r2SCAN+rVV10 with HSE06 band edges run on 2H-MoTe2 (P63/mmc), interstitial N (remark: a lower state may be missing) finished: zero phonon line (electron capture at charge +1) = 0.70 eV, relaxation energy (electron capture at charge +1) = 0.07 eV, emission width at 300 K (electron capture at charge +1) = 0.14 eV
rev-vdW-DF2//r2SCAN+rVV10 run on clean In0.5Ga0.5As(110) surface, etch step COF2(g) → COF (on 1 As) + F (on 1 In) (COF2 breaking its C-F bond), periodic slab with a lateral area of 1.46 nm² (remark: not checked against measurements; the alloy is an ordered stand-in; the path starts from an adduct; the saddle covers only a later part of the step; the saddle covers only part of the step) finished: reverse barrier = 0.32 eV
HSE06 run on Zn4SeS3 (No. 215), Cl_Se defect, ordered phase of the alloy (remark: this method missed its lab check) finished: highest stable charge = 1 e, lowest stable charge = 0.00 e
HSE06 ΔSCF on r2SCAN+rVV10 geometries run on AlN(10-10), with one F on each top Al and one H on each top N, Mo atom (bonded to 2 O and 2 Cl, and to 2 F of the surface) of intact adsorbed MoO2Cl2, surface coverage 1.08 nm⁻² (remark: its lab check passed, but had no case like this; its calibration, in a metal, may not carry over; functionals disagree widely; less sure for a transition metal in a compound) finished: core-level Mo 3d5/2 binding energy (from the vacuum level of the adsorbate-free surface, calibrated to one measured line) = 239.19 eV